Simulation summary

Formula & Symmetry & Case & Method & Remark & Result \\
\hline
monoclinic AlGa$_{3}$In$_{2}$As$_{6}$ & Cm, No. 8 & neutral gallium antisite on the indium site (Ga$_{\mathrm{In}}$) (site 1 of 2), 36 atoms/cell & HSE06+D3(BJ) & - & calculated widest gap near the Fermi level 1.199 eV; calculated gap between filled and empty levels 1.199 eV \\
VSn2S6 & C2/m & sheet, 2 layers & LDA & doubtful: the cells may differ in a second way, such as a distortion that only some of them made, so their differences needn't come from the stated change & density of states within about 0.2 eV of the Fermi level 0.362 states/eV per atom; spin polarisation near the Fermi level 61.45 % \\
rhombohedral VTa$_{2}$B$_{6}$ & R$\bar{3}$m, No. 166 & molybdenum-on-vanadium substitution (Mo$_{\mathrm{V}}$), substituted fraction x = 1/4 & r2SCAN & - & substitution energy 1.44 eV \\
Ti3CN2 & P-3m1 & neutral N vacancy, 24-atom cell, from the pure elements & r2SCAN+D3(BJ) & - & formation energy 3.26 eV \\
trigonal SnGe$_{2}$SeTe$_{2}$ & P3m1, No. 156 & - & PET-MAD-S 1.6 (machine-learned potential) & - & shear modulus (Hill average) 20.39 GPa; Young's modulus (Hill average) 49.25 GPa; Poisson's ratio (Hill average) 0.207; longitudinal speed of sound in a polycrystal 3.073 km/s; transverse speed of sound in a polycrystal 1.867 km/s; elastic Debye temperature 201.5 K \\
Sb2SSeTe(010) surface & P2_1/m & film thickness 4.1 Å & PBE & - & surface energy 0.16 J/m2 \\
B1 CdO & - & (001) face, 7.1 Å thick layer & LDA & doubtful & work function 5.30 eV \\
trigonal PtZrS$_{4}$ & P3m1, No. 156 & niobium-on-zirconium substitution (Nb$_{\mathrm{Zr}}$), substituted fraction x = 1/4 & PBE+D3(BJ) & doubtful & net spin moment of the cell 0.333 μB; largest spin moment on one atom 0.145 μB \\